First-principles data

[r2SCAN meta-GGA] LiZn3AsSe2 (Imm2): electron effective mass = 0.12 m_e